O at the Σ3 (112)[1-10] symmetric tilt grain boundary in fcc Cu, one solute atom per 0.63 nm² by GGA-PBEsol (remark: the same calculation in r2SCAN missed its lab check) → solute binding energy at the most stable site relative to an interstitial site in bulk Cu, negative if bound -0.77 eV